DFT results

compound  symmetry  theory  mean distance from In to its 10 nearest neighbours [Å]
Ca2Mg3ZnIn  P-1  r²SCAN  3.155
Zr10Ga2CdIn3  Fmm2  r²SCAN  3.085
Ca4Mg6Zn3In  P1  r²SCAN  3.121